Computed values

| Crystal | Symmetry | Case | Theory | Result | experiment |
|---|---|---|---|---|---|
| Mg2Cd2SeS3 | P1, no. 1 | - | r²SCAN | crystallographic density Dx 3.859 g cm⁻³; ⟨dNN⟩ 2.487 angstrom; lattice constant a 3.958 angstrom; cell parameter along the b axis 6.404 angstrom; unit-cell parameter c 7.826 angstrom; average distance between S and its 4 nearest neighbours 2.514 angstrom | - |
| Cd3HgBe2Te6 | P3m1, no. 156 | - | HSE06 | crystallographic density Dx 5.922 g cm⁻³; ⟨dNN⟩ 2.639 angstrom; lattice constant a 4.411 angstrom; unit-cell parameter c 21.99 angstrom; average distance from the Be site to its 4 nearest neighbors 2.583 angstrom | - |
| HfZrSi2As2 | P4mm | - | r²SCAN | crystallographic density Dx 7.359 g cm⁻³; ⟨dNN⟩ 2.673 angstrom; lattice constant a 3.598 angstrom; unit-cell parameter c 8.290 angstrom; average distance from the Si site to its 8 nearest neighbors 2.688 angstrom | - |
| MnRu3Ga2 | P-3m1, no. 164 | - | r²SCAN | crystallographic density Dx 10.30 g cm⁻³; ⟨dNN⟩ 2.570 angstrom; lattice constant a 4.227 angstrom; unit-cell parameter c 5.184 angstrom; average distance from the Ru site to its 14 nearest neighbors 2.761 angstrom | - |
| YInGaAlN4 | Pm, no. 6 | - | HSE06 | crystallographic density Dx 5.500 g cm⁻³; ⟨dNN⟩ 1.985 angstrom; lattice constant a 4.535 angstrom; cell parameter along the b axis 3.373 angstrom; unit-cell parameter c 7.035 angstrom; lattice angle β of the conventional cell 90.09 degrees | - |
| Rb2Mg2AsBi | P4mm, no. 99 | - | GGA-PBEsol | crystallographic density Dx 4.415 g cm⁻³; ⟨dNN⟩ 3.090 angstrom; lattice constant a 4.756 angstrom; unit-cell parameter c 8.370 angstrom; average distance from the Rb site to its 13 nearest neighbors 3.861 angstrom | - |
| HfNb2 | P-62m, no. 189 | - | r²SCAN | crystallographic density Dx 10.26 g cm⁻³; ⟨dNN⟩ 2.935 angstrom; lattice constant a 5.143 angstrom; unit-cell parameter c 5.149 angstrom; average distance from the Nb site to its 12 nearest neighbors 3.029 angstrom | - |
| SrHfN2 | P4/nmm | - | r²SCAN | crystallographic density Dx 7.349 g cm⁻³; ⟨dNN⟩ 2.166 angstrom; lattice constant a 4.020 angstrom; unit-cell parameter c 8.226 angstrom; average distance from the Hf site to its 5 nearest neighbors 2.117 angstrom | - |
| CuS | P6_3mc, no. 186 | - | r²SCAN | crystallographic density Dx 4.602 g cm⁻³; ⟨dNN⟩ 2.235 angstrom; lattice constant a 3.632 angstrom; unit-cell parameter c 24.16 angstrom; average distance from the Cu site to its 4 nearest neighbors 2.238 angstrom | CuS (covellite, P63/mmc): density = 4.7 g/cm³ (specific gravity) |
| InOF | P2_1/c, no. 14 | - | r²SCAN | crystallographic density Dx 6.594 g cm⁻³; ⟨dNN⟩ 2.134 angstrom; lattice constant a 5.154 angstrom; cell parameter along the b axis 5.381 angstrom; unit-cell parameter c 5.472 angstrom; lattice angle β of the conventional cell 96.05 degrees | InOF (Fddd): density = 6.6 g/cm³ |
| CdIr2Sn2 | P-3m1 | - | r²SCAN | crystallographic density Dx 12.58 g cm⁻³; ⟨dNN⟩ 2.686 angstrom; lattice constant a 4.516 angstrom; unit-cell parameter c 5.490 angstrom; average distance from the Cd site to its 6 nearest neighbors 2.792 angstrom | - |
| TiV3C4 | Pm-3m | - | r²SCAN | crystallographic density Dx 5.606 g cm⁻³; ⟨dNN⟩ 2.096 angstrom; lattice constant a 4.192 angstrom; average distance between Ti and its 6 nearest neighbours 2.096 angstrom; average distance between V and its 6 nearest neighbours 2.096 angstrom | - |
| antifluorite Li2Te | - | -0.5% biaxial strain in the (001) plane | r²SCAN | crystallographic density Dx 3.426 g cm⁻³; ⟨dNN⟩ 2.813 angstrom; minimum first-shell distance around Li 2.813 angstrom; longest center-to-vertex distance in the Li coordination polyhedron 2.813 angstrom; εzz (z normal to the (001) plane) 0.318 % | unstrained Li2Te (fluorite, Fm-3m): density = 3.39 g/cm³ (X-ray) |
| Zr3PdCu2Al3 | P-62m, no. 189 | - | r²SCAN | crystallographic density Dx 6.421 g cm⁻³; ⟨dNN⟩ 2.614 angstrom; lattice constant a 6.586 angstrom; unit-cell parameter c 4.049 angstrom; average distance from the Pd site to its 9 nearest neighbors 2.665 angstrom | - |
| kesterite-type Li2CuPS4 | - | - | r²SCAN | crystallographic density Dx 2.637 g cm⁻³; ⟨dNN⟩ 2.188 angstrom; lattice constant a 5.514 angstrom; unit-cell parameter c 9.802 angstrom; average distance from the Li site to its 4 nearest neighbors 2.452 angstrom | - |
| TiNb2B4 | Immm, no. 71 | - | r²SCAN | crystallographic density Dx 6.446 g cm⁻³; ⟨dNN⟩ 2.039 angstrom; lattice constant a 3.109 angstrom; cell parameter along the b axis 3.281 angstrom; unit-cell parameter c 13.99 angstrom; average distance from the Nb site to its 7 nearest neighbors 2.413 angstrom | - |